Simulation summary

At the hybrid DFT (HSE06) level, W incorporated on the Sn sublattice (W_Sn) in rutile tin dioxide (charge +1, spin 1/2, about D2h symmetry, nucleus: W with 6 O at 1.95 to 1.99 Å, part of the defect and with the most spin) (remark: transition-metal guests' couplings missed their lab check; sensitive to the k-mesh; much of the isotropic part may be the PAW potential's error; the PAW potential made test molecules' isotropic parts too large; the orbital term is left out, and may be large; the isotropic part lacks core polarization; in a test radical the isotropic part was over 25% off the all-electron value) shows a ¹⁸³W isotropic hyperfine coupling constant of -98.3 MHz.
At the DD-PBE0 on HSE06 geometries level, W incorporated on the Ga sublattice (W_Ga) in ZB gallium arsenide (charge +1, spin 1, about Td symmetry, nucleus: W with 4 As at 2.46 Å, part of the defect and with the most spin) (remark: transition-metal guests' couplings missed their lab check; much of the isotropic part may be the PAW potential's error; the PAW potential made test molecules' isotropic parts too large; the orbital term is left out, and may be large; the isotropic part lacks core polarization) shows a ¹⁸³W isotropic hyperfine coupling constant of -55.0 MHz.